compound	symmetry	theory	density of states within about 0.4 eV of the Fermi level [states/eV per atom]
Zr3InCN	P-3m1, No. 164	HSE06	0.311
ScRhGaAl4	P4/mmm	rev-vdW-DF2	0.292